Calculated properties

Crystal	Case	Method	Remark	Quadrupole coupling C_Q of ⁶⁷Zn [MHz]
InGaZnO$_4$ (amorphous)	Zn atom (bonded to 5 O at 1.98 to 2.25 Å), defect-free, quenched sample 8	HSE06 on r²SCAN geometries	such values missed their lab check; a learned potential made the glass	-17.3